Simulation summary

[strained cells' stresses (r2SCAN)] Cu2Al2Te3Se (C2): longitudinal modulus, as AMSET was given it = 97 GPa
[strained cells' stresses (r2SCAN)] silver aluminum telluride (AgAlTe2) (I-42d), temperature: 600, bands: hse06, carriers: electrons, doping: 19: longitudinal modulus, as AMSET was given it = 70 GPa
[strained cells' stresses (r2SCAN+rVV10)] Ag2 Se1 Si1 Te2 (Cmc21), temperature: 300, bands: hse06, carriers: holes, doping: 19: longitudinal modulus, as AMSET was given it = 67 GPa
[strained cells' stresses (r2SCAN+rVV10)] Cu2CdGeTeS3 (Cm): longitudinal modulus, as AMSET was given it = 107 GPa
[strained cells' stresses (r2SCAN)] GaAlN2 (Pna21), temperature: 600, bands: hse06, carriers: holes, doping: 19: longitudinal modulus, as AMSET was given it = 368 GPa
[r²SCAN] TiNb3O6 (R-3), temperature: 300, carriers: holes, doping: 19: longitudinal modulus, as AMSET was given it = 270 GPa
[strained cells' stresses (r2SCAN+rVV10)] silver magnesium aluminum selenide (AgMg2AlSe4) (I-42m): longitudinal modulus, as AMSET was given it = 79 GPa
[strained cells' stresses (r2SCAN+rVV10)] ordered BeSnAs0.5P1.5 (C2): longitudinal modulus, as AMSET was given it = 149 GPa
[strained cells' stresses (r2SCAN+rVV10)] As2 Ba2 Ge1 (P21/c): longitudinal modulus, as AMSET was given it = 72 GPa
[r²SCAN] Ga2 Mg1 N4 Si1 (Pmn21), temperature: 300, carriers: electrons, doping: 19: longitudinal modulus, as AMSET was given it = 343 GPa
[r²SCAN] Na2UTeO7 (Ama2), temperature: 900, carriers: electrons, doping: 19: longitudinal modulus, as AMSET was given it = 150 GPa
[strained cells' stresses (r2SCAN+rVV10)] silver tin chloride (Ag2SnCl6) (R-3): longitudinal modulus, as AMSET was given it = 33 GPa
[strained cells' stresses (r2SCAN)] copper beryllium tin sulfide (Cu2BeSnS4) (I-4), temperature: 600, bands: hse06, carriers: holes, doping: 19: longitudinal modulus, as AMSET was given it = 133 GPa
[strained cells' stresses (r2SCAN)] cubic Mg2Si: longitudinal modulus, as AMSET was given it = 128 GPa
[strained cells' stresses (r2SCAN)] ordered BeGe0.5Si0.5As2 (I-4): longitudinal modulus, as AMSET was given it = 153 GPa
[strained cells' stresses (r2SCAN+rVV10)] yttrium gallium sulfide (Y3GaS6) (Cmc21): longitudinal modulus, as AMSET was given it = 117 GPa
[strained cells' stresses (r2SCAN)] magnesium gallium nitride (MgGa2N2) (R-3m): longitudinal modulus, as AMSET was given it = 295 GPa
[strained cells' stresses (r2SCAN)] barium uranium oxide (BaU2O7) (I41/amd): longitudinal modulus, as AMSET was given it = 135 GPa
[strained cells' stresses (r2SCAN+rVV10)] Al4 Sb2 Se1 Sn1 (I-42m): longitudinal modulus, as AMSET was given it = 96 GPa
[strained cells' stresses (r2SCAN+rVV10)] Si2 Sn1 Te6 (C2/c): longitudinal modulus, as AMSET was given it = 36 GPa
[strained cells' stresses (r2SCAN+rVV10)] BaCdO2 (Pnma), temperature: 300, carriers: electrons, doping: 19: longitudinal modulus, as AMSET was given it = 155 GPa
[strained cells' stresses (r2SCAN)] scandium indium sulfide (ScInS3) (Cmc21): longitudinal modulus, as AMSET was given it = 50 GPa
[strained cells' stresses (r2SCAN)] ordered Cd0.25Zn0.75Se (Pmn21), temperature: 600, bands: hse06, carriers: holes, doping: 19: longitudinal modulus, as AMSET was given it = 94 GPa
[strained cells' stresses (r2SCAN+rVV10)] Pb1 Sb2 Te4 (R-3m), temperature: 900, carriers: electrons, doping: 19: longitudinal modulus, as AMSET was given it = 62 GPa